Calculated properties

## ZrNbMn2 (space group Fm-3m), (110) surface, 4.4 Å film
DFT-PBEsol results
magnetic moment: 0.76 μB/atom

## FeK2O6I (space group Fm-3m), neutral V_I, 40-atom supercell, elemental reference states
DFT-PBEsol results
remark: not the ground state
formation energy: 5.12 eV

## HgCd2S3 (space group Cmc21)
DFT-PBEsol results
formation energy from the elements: -0.48 eV per atom

## stishovite (SiO2), H_O, 6.25% H doping
DFT-r2SCAN results
M_tot per cell: 1 Bohr magnetons
maximum local spin moment: 0.206 Bohr magnetons

## AlHfNbO6 (space group P42nm)
MACE-MPA-0 (machine-learned potential) results
remark: without LO-TO splitting
highest optical phonon frequency at Γ: 778 cm⁻¹

## Ru7Nb2Ta2Ti3 (space group Pm), neutral V_Ti (site 3 of 3), supercell of 28 atoms
DFT-PBEsol results
electronic density of states near the Fermi level (within about 0.4 eV): 0.652 states/eV per atom

## monoclinic ScSr2SbO6 (010), 8.5-Å-thick slab
DFT-HSE06 results
calculated minimum direct band gap: 3.869 eV

## Ni3Pt3FeMn (space group Pmmm)
DFT-PBEsol results
electronic density of states near the Fermi level (within about 0.4 eV): 0.817 states/eV per atom
spin polarization near the Fermi level: -11.83 %
maximum local spin moment: 3.505 Bohr magnetons

## B2 GdAl (space group Pm-3m)
DFT-PBEsol results
lattice parameter a: 3.582 Å
crystallographic density Dx: 6.656 g cm⁻³
mean distance to the closest neighbouring atom: 3.102 Å
minimum nearest-neighbour distance: 3.102 Å
expt.: a = 3.721 Å (CsCl type, X-ray diffraction), density 5.937 g/cm³ (cubic, X-ray density)

## Ga6Co5 (space group Immm)
DFT-HSE06 results
electronic density of states near the Fermi level (within about 0.4 eV): 0.287 states/eV per atom

## WP2 (space group C2/m), V substituting for W, 8.33% V
DFT-HSE06 results
electronic density of states near the Fermi level (within about 0.4 eV): 0.261 states/eV per atom

## CrSeI (space group P21/m), ultrathin sheet, layer count 2
r²SCAN+SOC results
maximum local spin moment: 3.221 Bohr magnetons
maximum absolute local orbital moment: 0.015 Bohr magnetons

## hcp Ru (space group P63/mmc), +1.6% biaxial strain in the (0001) plane
DFT-r2SCAN results
electronic density of states near the Fermi level (within about 0.4 eV): 0.812 states/eV per atom

## C15 Co2Ti (space group Fd-3m), Al_Co, site fraction 1/16
DFT-r2SCAN results
lattice parameter a: 6.612 Å
avg. dopant–NN distance (6 neighbors): 2.357 Å
per-atom volume change ΔV/V0: 1.527 %

## CuYSi (11-20) (space group P-6m2), 12.2-Å-thick slab
DFT-r2SCAN results
surface energy γ: 1.69 J/m^2

## Ru6TaHf5 (space group Immm), neutral Ta_Hf (site 1 of 3), 24-atom supercell, elemental reference states
r²SCAN+SOC results
remark: doubtful: it includes the strain energy of another functional's geometry
formation energy: 1.13 eV

## CuTa (space group P4/nmm)
DFT-HSE06 results
calculated bandgap: 0.00 eV

## Pt4Cu5Al (space group P-1)
MACE-MPA-0 (machine-learned potential) results
lowest ω_opt(Γ) (< 0 if imaginary): 67.42 cm⁻¹

## Al4CuPt (100) (space group C2/m), 13.4-Å-thick slab
DFT-r2SCAN results
surface energy γ: 1.36 J/m^2

## Al2CS (space group I-42d), (110) surface, 7.1 Å film
WC results
CBM depth below vacuum: 3.72 eV

## Cu2Sr5O8 (space group I4/mmm), Pb_Sr (site 2 of 2), site fraction 1/15
DFT-HSE06 results
calculated width of the largest electronic gap close to EF: 1.473 eV
calculated electronic gap between occupied and empty levels: 1.473 eV

## Nb2Zr3N5 (100) (space group C2/m), 9.2-Å-thick slab
r²SCAN+D3(BJ)-ATM+SOC results
remark: doubtful: it includes the strain energy of another functional's geometry
surface energy γ: 2.79 J/m^2

## In8Mg3Ca3 (space group C2/m), neutral V_Ca (17-fold site), 28-atom supercell, elemental reference states
PET-MAD-S 1.6 (machine-learned potential) results
formation energy: 2.08 eV

## MnTiSr2Se6 (space group P-3m1)
TM results
magnetic moment: 0.28 μB/atom

## Pd4MgSr2Sb3 (space group P-4m2), neutral V_Pd (site 1 of 3), supercell of 30 atoms
DFT-PBEsol results
electronic density of states near the Fermi level (within about 0.4 eV): 0.443 states/eV per atom

## InSbTe2 (space group R-3m), (10-10) surface, 3.8 Å film
DFT-PBEsol results
mean distance to the closest neighbouring atom: 2.965 Å
slab thickness d between the centres of the outermost atoms: 4.144 Å
minimum nearest-neighbour distance: 2.827 Å

## Al2CuAgTe4 (space group I-4), S_Te, site fraction 1/16
PBE0+SOC results
calculated width of the largest electronic gap close to EF: 2.504 eV
calculated electronic gap between occupied and empty levels: 2.504 eV

## GaPdF6 (space group P-1)
HISS results
electronic density of states near the Fermi level (within about 0.4 eV): 0.327 states/eV per atom

## Mo3W2Ta3 (100) (space group Immm), 8.0-Å-thick slab
DFT-r2SCAN results
work function Φ: 4.05 eV

## RhCaSiN (100) (space group P4/nmm), 3.9-Å-thick slab
HISS+SOC results
calculated minimum direct band gap: 0.719 eV

## Ba5Cr5O14 (space group P-3m1), S substituting for O (2-fold site), 1 in 14
DFT-HSE06 results
remark: not the ground state
substitution energy: 2.26 eV

## CoTeS2 (space group R-3m), neutral Co_S, 28-atom supercell, elemental reference states
r²SCAN+rVV10 results
formation energy: 2.57 eV